With r2SCAN+rVV10, we obtain for Rb3Sb2Se6Y (C2/m, no. 12) a ⟨q_Bader⟩(Rb) of 0.78 e, a ⟨q_Bader⟩(Y) of 1.96 e, a ⟨q_Bader⟩(Sb) of 1.09 e and a ⟨q_Bader⟩(Se) of -1.08 e. Calculations on CrGaIr2 (I4/mmm, no. 139) with r2SCAN meta-GGA yield a ⟨q_Bader⟩(Ir) of -0.91 e, a ⟨q_Bader⟩(Cr) of 1.10 e and a ⟨q_Bader⟩(Ga) of 0.73 e. With r2SCAN meta-GGA, we obtain for BaCo2In9 (P6/mmm, no. 191) a ⟨q_Bader⟩(Ba) of 1.28 e, a ⟨q_Bader⟩(Co) of -0.55 e and a ⟨q_Bader⟩(In) of -0.02 e. Calculations on AuC4Ti6 (Cmcm, no. 63) with r2SCAN meta-GGA yield a ⟨q_Bader⟩(Ti) of 1.61 e, a ⟨q_Bader⟩(Au) of -1.85 e and a ⟨q_Bader⟩(C) of -1.95 e. With r2SCAN meta-GGA, we obtain for V4SiTe4S4 (F-43m) a ⟨q_Bader⟩(V) of 1.36 e, a ⟨q_Bader⟩(Si) of 0.90 e, a ⟨q_Bader⟩(Te) of -0.61 e and a ⟨q_Bader⟩(S) of -0.97 e. With r2SCAN meta-GGA, we obtain for TiNbGa (P63/mmc) a ⟨q_Bader⟩(Ti) of 1.12 e, a ⟨q_Bader⟩(Nb) of 0.15 e and a ⟨q_Bader⟩(Ga) of -1.27 e. With r2SCAN+rVV10, we obtain for Cs2Mg2Po3 (C2/m, no. 12) a ⟨q_Bader⟩(Cs) of 0.76 e, a ⟨q_Bader⟩(Mg) of 1.57 e and a ⟨q_Bader⟩(Po) of -1.55 e. With r2SCAN meta-GGA, we obtain for AlCr6Si (Pm-3, no. 200) a ⟨q_Bader⟩(Cr) of 0.04 e, a ⟨q_Bader⟩(Al) of 0.75 e and a ⟨q_Bader⟩(Si) of -1.00 e. Calculations on CoHfLa2 (Pnma, no. 62) with r2SCAN meta-GGA yield a ⟨q_Bader⟩(La) of 0.80 e, a ⟨q_Bader⟩(Hf) of 0.17 e and a ⟨q_Bader⟩(Co) of -1.78 e. Calculations on MnPd3Pt12 (P4/mmm, no. 123) with r2SCAN meta-GGA yield a ⟨q_Bader⟩(Mn) of 1.14 e, a ⟨q_Bader⟩(Pd) of 0.18 e and a ⟨q_Bader⟩(Pt) of -0.14 e. Calculations on NaAlP2O7 (P21/c) with r2SCAN meta-GGA yield a ⟨q_Bader⟩(Na) of 0.90 e, a ⟨q_Bader⟩(Al) of 2.63 e, a ⟨q_Bader⟩(P) of 3.90 e and a ⟨q_Bader⟩(O) of -1.62 e. Calculations on C14H8O4 (P21/c, no. 14) with r2SCAN+rVV10 yield a ⟨q_Bader⟩(C) of 0.21 e, a ⟨q_Bader⟩(H) of 0.23 e and a ⟨q_Bader⟩(O) of -1.20 e.